Calculated properties

| Formula | Theory | Remark | log10 kf(200 °C) in s⁻¹ | log10 kf(300 °C) in s⁻¹ | log10 kf(400 °C) in s⁻¹ | log10 of the reverse rate constant in s⁻¹ at 300 °C, per site at unit coverages |
|---|---|---|---|---|---|---|
| the reaction MoOCl2* → MoCl2* + O* on Mo(111) | harmonic transition-state theory on optB88-vdW//rev-vdW-DF2 | the same calculation in rev-vdW-DF2 missed its lab check on barriers | 6.8 | 8.0 | 8.8 | 7.8 |
| cyclo[CCHCH(O)CHCH]_ads → cyclo[CCCH(O)CHCH]_ads + H_ads at the ruthenium (10-11) surface | harmonic transition-state theory on optB88-vdW//rev-vdW-DF2 | the same calculation in rev-vdW-DF2 missed its lab check on barriers | 4.0 | 5.7 | 6.8 | 7.6 |